[ωB97M-V/SMD//B3LYP-D4] oxidation of the germanium model compound GeH2(GeH3)–GeH3 at its Ge–Ge bond by the HO2⁻ anion in water, one-step oxidation pathway at c_etchant = 1 M, model with 3 additional explicit H₂O (remark: this method missed its lab check): electronic energy of the reactant complex relative to the separated reactants = -26.8 kJ/mol, electronic energy of the product complex relative to the separated reactants = -373.6 kJ/mol
[ωB97M-V/SMD//B3LYP-D4] attack of aqueous HF2⁻ on SiGe beneath its native oxide (modeled by the Si(OSiH3)(GeH3)2-GeH3 cluster) with rupture of the Si–Ge bond, extra explicit waters: 3, etchant: 1 M, mechanism: associative (remark: this method missed its lab check): electronic energy of the reactant complex relative to the separated reactants = -29.3 kJ/mol, electronic energy of the first transition state relative to the separated reactants (Si-F forms and 2 H transfers) = -8.4 kJ/mol, electronic energy of the first intermediate relative to the separated reactants (adduct) = -18.6 kJ/mol, electronic energy of the second intermediate relative to the separated reactants (with the bond broken and a new group on the center) = -12.0 kJ/mol, electronic energy of the third transition state relative to the separated reactants (Si-F forms and H transfer) = -10.6 kJ/mol, electronic energy of the third intermediate relative to the separated reactants (with the bond broken and a new group on the center) = -19.8 kJ/mol
[ωB97M-V/SMD//B3LYP-D4] Sn–N bond scission in Sn(OH)3-NHSn(OH)3 (oxidized Sn nitride surface cluster) by aqueous H2O2 with retention of the O–O bond, 1 M etchant, 3 more waters treated explicitly, bond from the metal to the incoming group forms first (remark: this method missed its lab check; includes the metal's uptake of water; the metal may hold too few waters; forms with a further bridge, which can be much lower, were left out): electronic energy of the reactant complex relative to the separated reactants = -185.3 kJ/mol, electronic energy of the first transition state relative to the separated reactants (Sn-O forms, Sn-O breaks and H transfer) = -83.7 kJ/mol, electronic energy of the intermediate relative to the separated reactants (with the bond whole and a new group other than water on the metal) = -171.6 kJ/mol, electronic energy of the second transition state relative to the separated reactants (Sn-N breaks) = -113.0 kJ/mol, electronic energy of the product complex relative to the separated reactants = -170.4 kJ/mol
[ωB97M-V/SMD//B3LYP-D4] F⁻-induced Si–O bond scission in the SiO2 model cluster SiF3-OSi(OH)F2 in water, extra explicit waters: 3, etchant: 1 M, mechanism: associative (remark: this method missed its lab check): electronic energy of the reactant complex relative to the separated reactants = -64.9 kJ/mol, electronic energy of the first intermediate relative to the separated reactants (adduct) = -114.0 kJ/mol, electronic energy of the second transition state relative to the separated reactants (Si-F forms and H transfer) = -83.1 kJ/mol, electronic energy of the second intermediate relative to the separated reactants (adduct) = -92.6 kJ/mol, electronic energy of the third transition state relative to the separated reactants (H transfer) = -100.7 kJ/mol, electronic energy of the third intermediate relative to the separated reactants (adduct) = -106.7 kJ/mol
[ωB97M-V/SMD//B3LYP-D4] aqueous cleavage of the Sn-O bond of Sn(CH3)(OH)2-OSn(OH)2CH3 (a cluster model of a tin-oxo resist) by two HF, 3 extra explicit H2O, [preassociated etchant] = 1 M, via initial coordination of the entering group to the metal (remark: this method missed its lab check; includes the metal's uptake of water; the metal may hold too few waters; forms with a further bridge, which can be much lower, were left out): electronic energy of the reactant complex relative to the separated reactants = -111.8 kJ/mol, electronic energy of the first transition state relative to the separated reactants (Sn-F forms) = -65.3 kJ/mol, electronic energy of the first intermediate relative to the separated reactants (with the bond whole and a new group other than water on the metal) = -94.6 kJ/mol, electronic energy of the second transition state relative to the separated reactants (2 H transfers) = -89.4 kJ/mol, electronic energy of the second intermediate relative to the separated reactants (with the bond whole and a new group other than water on the metal) = -119.0 kJ/mol, electronic energy of the third intermediate relative to the separated reactants (with the bond whole and a new group other than water on the metal) = -154.6 kJ/mol
[ωB97M-V/SMD//B3LYP-D4] aqueous cleavage of the Si-Si bond of SiH3-SiH3 (a cluster model of silicon) by two HF, 1 M pre-complexed etchant, +3 explicit H2O, direct reaction, no adduct formed (remark: this method missed its lab check): electronic energy of the reactant complex relative to the separated reactants = -16.2 kJ/mol, electronic energy of the transition state relative to the separated reactants (Si-F forms, Si-Si breaks and 5 H transfers) = 72.6 kJ/mol, electronic energy of the product complex relative to the separated reactants = -107.6 kJ/mol
[ωB97M-V/SMD//B3LYP-D4] Si–H bond-breaking reaction of Si(GeH3)F2–H, a cluster model for SiGe, with HF2⁻(aq), extra explicit waters: 3, etchant: 1 M, mechanism: associative (remark: this method missed its lab check): electronic energy of the reactant complex relative to the separated reactants = -26.4 kJ/mol, electronic energy of the first transition state relative to the separated reactants (Si-F forms) = -33.2 kJ/mol, electronic energy of the first intermediate relative to the separated reactants (adduct) = -70.1 kJ/mol, electronic energy of the second transition state relative to the separated reactants (Si-F forms and H transfer) = -41.9 kJ/mol, electronic energy of the second intermediate relative to the separated reactants (adduct) = -58.3 kJ/mol, electronic energy of the third transition state relative to the separated reactants (Si-H breaks and H transfer) = -34.1 kJ/mol
[ωB97M-V/SMD//B3LYP-D4] the aqueous cleavage of the Al-O bond of [Al(H2O)5-OH2]³⁺ by water, 3 further explicit waters, in pure water, water exchange (remark: this method missed its lab check; continuum solvation is poor at so high a charge): electronic energy of the reactant complex relative to the separated reactants = -92.5 kJ/mol, electronic energy of the transition state relative to the separated reactants (Al-O breaks) = -24.7 kJ/mol, electronic energy of the product complex relative to the separated reactants = -91.3 kJ/mol
[ωB97M-V/SMD//B3LYP-D4] reaction of HF2⁻(aq) with the low-k SiOCH model cluster Si(OH)F2-CH3 that cleaves the Si–C bond, extra explicit waters: 3, etchant: 1 M, mechanism: associative (remark: this method missed its lab check): electronic energy of the reactant complex relative to the separated reactants = -34.6 kJ/mol, electronic energy of the first transition state relative to the separated reactants (Si-F forms) = -32.1 kJ/mol, electronic energy of the first intermediate relative to the separated reactants (adduct) = -49.9 kJ/mol, electronic energy of the second transition state relative to the separated reactants (Si-F forms and H transfer) = 1.9 kJ/mol, electronic energy of the second intermediate relative to the separated reactants (adduct) = -8.2 kJ/mol, electronic energy of the third transition state relative to the separated reactants (3 H transfers) = 8.4 kJ/mol
[ωB97M-V/SMD//B3LYP-D4] aqueous-phase Ge–H bond breaking by F⁻ attack on a Ge(GeH3)F2–H cluster representing germanium, extra explicit waters: 3, etchant: 1 M, mechanism: associative (remark: this method missed its lab check): electronic energy of the reactant complex relative to the separated reactants = -26.5 kJ/mol, electronic energy of the first intermediate relative to the separated reactants (adduct) = -65.6 kJ/mol, electronic energy of the second transition state relative to the separated reactants (Ge-O forms) = -9.4 kJ/mol, electronic energy of the second intermediate relative to the separated reactants (adduct) = -16.6 kJ/mol, electronic energy of the third transition state relative to the separated reactants (Ge-H breaks and 3 H transfers) = 78.6 kJ/mol, electronic energy of the product complex relative to the separated reactants = -70.2 kJ/mol
[ωB97M-V/SMD//B3LYP-D4] the aqueous oxidation of the Si-Si bond of SiH(GeH3)(SiH3)-SiH3 (a cluster model of SiGe) by H2O2, 3 further explicit waters, etchant at 1 mol/L, multistep oxidation (remark: this method missed its lab check): electronic energy of the reactant complex relative to the separated reactants = -24.0 kJ/mol, electronic energy of the first transition state relative to the separated reactants (Si-O forms and 2 H transfers) = 53.0 kJ/mol, electronic energy of the intermediate relative to the separated reactants (with the bond whole) = 50.3 kJ/mol, electronic energy of the second transition state relative to the separated reactants (Si-O forms, Si-Si breaks, O-O breaks and H transfer) = 75.3 kJ/mol, electronic energy of the product complex relative to the separated reactants = -512.6 kJ/mol
[ωB97M-V/SMD//B3LYP-D4] water-induced splitting of the Si–N linkage of Si(NH2)2F-NHSiH3 (a molecular model of silicon nitride) in aqueous media, associative route in pure H₂O, 6 explicit waters in addition to the reactants (remark: this method missed its lab check): electronic energy of the reactant complex relative to the separated reactants = -35.0 kJ/mol, electronic energy of the first transition state relative to the separated reactants (Si-O forms) = -24.8 kJ/mol, electronic energy of the first intermediate relative to the separated reactants (adduct) = -39.2 kJ/mol, electronic energy of the second transition state relative to the separated reactants (H transfer) = -8.7 kJ/mol, electronic energy of the second intermediate relative to the separated reactants (adduct) = -10.3 kJ/mol, electronic energy of the third transition state relative to the separated reactants (2 H transfers) = -9.2 kJ/mol
[ωB97M-V/SMD//B3LYP-D4] the aqueous cleavage of the Si-O bond of Si(OH)-O at a corner of the cube Si8O12, whose other corners bear H (a cluster model of SiO2) by water, 3 further explicit waters, in pure water, associative path (remark: this method missed its lab check): electronic energy of the reactant complex relative to the separated reactants = -37.1 kJ/mol, electronic energy of the first transition state relative to the separated reactants (Si-O forms) = 2.8 kJ/mol, electronic energy of the intermediate relative to the separated reactants (adduct) = -1.4 kJ/mol, electronic energy of the second transition state relative to the separated reactants (Si-O breaks and 4 H transfers) = 45.7 kJ/mol, electronic energy of the product complex relative to the separated reactants = -35.0 kJ/mol
[ωB97M-V/SMD//B3LYP-D4] oxidation of the Ge-Ge bond in the SiGe cluster model Ge(SiH3)2(OH)-GeH3 by aqueous H2O2, one-step oxidation pathway at c_etchant = 1 M, model with 3 additional explicit H₂O (remark: this method missed its lab check): electronic energy of the reactant complex relative to the separated reactants = -37.9 kJ/mol, electronic energy of the product complex relative to the separated reactants = -411.0 kJ/mol
[ωB97M-V/SMD//B3LYP-D4] Si–O bond scission by H3PO4(aq) at Si(OH)2-O in the Si(OH)2O(SiH2O) ring model of strained SiO2, extra explicit waters: 3, etchant: 1 M, mechanism: associative (remark: this method missed its lab check): electronic energy of the reactant complex relative to the separated reactants = -52.9 kJ/mol, electronic energy of the first transition state relative to the separated reactants (Si-O forms) = -45.6 kJ/mol, electronic energy of the first intermediate relative to the separated reactants (adduct) = -70.6 kJ/mol, electronic energy of the second intermediate relative to the separated reactants (adduct) = -63.7 kJ/mol, electronic energy of the third transition state relative to the separated reactants (Si-O breaks and 2 H transfers) = -43.8 kJ/mol, electronic energy of the product complex relative to the separated reactants = -146.1 kJ/mol
[ωB97M-V/SMD//B3LYP-D4] the aqueous cleavage of the Sn-O bond of Sn(CH3)(OH)2-OSn(OH)2CH3 (a cluster model of a tin-oxo resist) by water, 3 further explicit waters, in pure water, hydrolysis (remark: this method missed its lab check; includes the metal's uptake of water; the metal may hold too few waters; forms with a further bridge, which can be much lower, were left out): electronic energy of the reactant complex relative to the separated reactants = -55.1 kJ/mol, electronic energy of the transition state relative to the separated reactants (Sn-O breaks) = -39.0 kJ/mol, electronic energy of the product complex relative to the separated reactants = -48.0 kJ/mol
[ωB97M-V/SMD//B3LYP-D4] the aqueous cleavage of the Si-F bond of Si(OH)3-F by water (helped by H3PO4), 3 further explicit waters, etchant at 1 mol/L, associative path (remark: this method missed its lab check): electronic energy of the reactant complex relative to the separated reactants = -56.1 kJ/mol, electronic energy of the first transition state relative to the separated reactants (Si-O forms) = -19.9 kJ/mol, electronic energy of the first intermediate relative to the separated reactants (adduct) = -31.5 kJ/mol, electronic energy of the second transition state relative to the separated reactants (H transfer) = -18.5 kJ/mol, electronic energy of the second intermediate relative to the separated reactants (adduct) = -21.2 kJ/mol, electronic energy of the third transition state relative to the separated reactants (Si-F breaks and H transfer) = 11.1 kJ/mol
[ωB97M-V/SMD//B3LYP-D4] aqueous-phase Si–O bond scission by H3PO4 in the Si model cluster Si(SiH3)3-OH, direct reaction in 1 M etchant without forming an adduct, 3 extra explicit solvent waters (remark: this method missed its lab check): electronic energy of the reactant complex relative to the separated reactants = -45.8 kJ/mol, electronic energy of the transition state relative to the separated reactants (Si-O forms, Si-O breaks and H transfer) = 0.9 kJ/mol, electronic energy of the product complex relative to the separated reactants = -56.5 kJ/mol
[ωB97M-V/SMD//B3LYP-D4] cleavage of the Si-N bond in Si(NH2)(OH)2-NHSiH3 (a Si3N4 model cluster) by aqueous F⁻, extra explicit waters: 3, etchant: 1 M, mechanism: associative (remark: this method missed its lab check): electronic energy of the reactant complex relative to the separated reactants = -59.8 kJ/mol, electronic energy of the first transition state relative to the separated reactants (Si-F forms) = -34.9 kJ/mol, electronic energy of the first intermediate relative to the separated reactants (adduct) = -51.0 kJ/mol, electronic energy of the second transition state relative to the separated reactants (H transfer) = -7.1 kJ/mol, electronic energy of the second intermediate relative to the separated reactants (adduct) = -23.5 kJ/mol, electronic energy of the third transition state relative to the separated reactants (H transfer) = -11.3 kJ/mol
[ωB97M-V/SMD//B3LYP-D4] the aqueous cleavage of the Ga-O bond of Ga(OH)2(H2O)-OSi(OH)3 (a cluster model of a silicate of Ga) by HCl, 3 further explicit waters, etchant at 1 mol/L, its parts already together, a path on which the metal first binds the new group (remark: this method missed its lab check; includes the metal's uptake of water; the metal may hold too few waters; forms with a further bridge, which can be much lower, were left out): electronic energy of the reactant complex relative to the separated reactants = -98.6 kJ/mol, electronic energy of the first transition state relative to the separated reactants (Ga-Cl forms) = -89.1 kJ/mol, electronic energy of the first intermediate relative to the separated reactants (with the bond whole and a new group other than water on the metal) = -120.7 kJ/mol, electronic energy of the second transition state relative to the separated reactants (H transfer) = -84.3 kJ/mol, electronic energy of the second intermediate relative to the separated reactants (with the bond whole and a new group other than water on the metal) = -89.9 kJ/mol, electronic energy of the third transition state relative to the separated reactants (Ga-O breaks) = -80.2 kJ/mol
[ωB97M-V/SMD//B3LYP-D4] Si–N bond cleavage by aqueous OH⁻ in the silicon nitride cluster model SiH(OH)2-NHSiH3, extra explicit waters: 3, etchant: 1 M, mechanism: associative (remark: this method missed its lab check): electronic energy of the reactant complex relative to the separated reactants = -81.0 kJ/mol, electronic energy of the first transition state relative to the separated reactants (Si-O forms and 2 H transfers) = -29.3 kJ/mol, electronic energy of the first intermediate relative to the separated reactants (adduct) = -70.9 kJ/mol, electronic energy of the second transition state relative to the separated reactants (H transfer) = -35.2 kJ/mol, electronic energy of the second intermediate relative to the separated reactants (adduct) = -46.3 kJ/mol, electronic energy of the third transition state relative to the separated reactants (Si-N breaks) = -44.6 kJ/mol
[ωB97M-V/SMD//B3LYP-D4] Si–O bond-breaking reaction of the SiO2 model cluster Si(OH)2F-OSiH3 with HO2⁻ (O–O bond retained) in water, extra explicit waters: 3, etchant: 1 M, mechanism: associative (remark: this method missed its lab check): electronic energy of the reactant complex relative to the separated reactants = -91.0 kJ/mol, electronic energy of the first transition state relative to the separated reactants (Si-O forms) = -70.1 kJ/mol, electronic energy of the intermediate relative to the separated reactants (adduct) = -97.4 kJ/mol, electronic energy of the second transition state relative to the separated reactants (Si-O breaks) = -31.2 kJ/mol, electronic energy of the product complex relative to the separated reactants = -61.8 kJ/mol
[ωB97M-V/SMD//B3LYP-D4] Si–H bond cleavage by H2O in the SiH(GeH3)2–H cluster model of SiGe in aqueous solution, 3 additional explicit water molecules, pure water, direct pathway without an adduct (remark: this method missed its lab check): electronic energy of the reactant complex relative to the separated reactants = -24.3 kJ/mol, electronic energy of the transition state relative to the separated reactants (Si-O forms, Si-H breaks and 4 H transfers) = 91.7 kJ/mol, electronic energy of the product complex relative to the separated reactants = -49.5 kJ/mol
[ωB97M-V/SMD//B3LYP-D4] Si–N bond cleavage by aqueous HF2⁻ in the silicon nitride cluster model Si(NH2)2F-NHSiH3, extra explicit waters: 4, etchant: 1 M, mechanism: associative (remark: this method missed its lab check): electronic energy of the reactant complex relative to the separated reactants = -39.5 kJ/mol, electronic energy of the first transition state relative to the separated reactants (Si-F forms and H transfer) = -22.8 kJ/mol, electronic energy of the first intermediate relative to the separated reactants (adduct) = -57.6 kJ/mol, electronic energy of the second transition state relative to the separated reactants (H transfer) = -48.4 kJ/mol, electronic energy of the second intermediate relative to the separated reactants (adduct) = -118.1 kJ/mol, electronic energy of the third transition state relative to the separated reactants (Si-F forms) = -61.6 kJ/mol